Computed values

amorphous HfO2 film surface with an areal OH density of 6.7/nm², HfCl4 adsorbed on a full inhibitor layer of butyl(dimethylamino)dimethylsilane (bound by SiMe2(nBu)(NMe2) + H* → SiC6H15* + C2H7N; 2.5 per nm²), less one molecule per cell,, surface cell area 1.19 nm² by optB88-vdW//r2SCAN+rVV10 (remark: not checked against measurements; includes a rearrangement of the surface; one patch of a glass that a learned potential made) → molecular adsorption energy (negative if bound) -1.65 eV